Calculations on near-interface Si dangling bond (back bonds: 2 Si, 1 O) in Al2O3 on Si(001) (0.6 Å into the Si from interface 1, the upper (001) face of Si against Al2O3, total charge 0, reaction: among the atoms of Si-H + HCl, a step that breaks Si-H and O-H and forms Si-Cl, Al-O and H-H) with r2SCAN+rVV10 (remark: one path at one site in one model; a more direct path may be much lower; not checked against measurements) yield a saddle-point energy measured from the neutral passivated site and a gas-phase HCl molecule at infinite separation of 0.78 eV.